Calculated properties

1. IrFe5 [C2/m]: DFT (r2SCAN) mean distance between the iridium site and the 14 closest atoms 2.703 angstrom